At the r²SCAN level, the (0 1 0) surface of W2Si [#70] (8.4 Å thick film) shows a surface formation energy of 2.79 J m⁻².
At the LDA level, the (0 0 1) surface of AuMgSr [#62] (8.9 Å thick film) (remark: doubtful: it includes the strain energy of another functional's geometry) shows a surface formation energy of 1.03 J m⁻².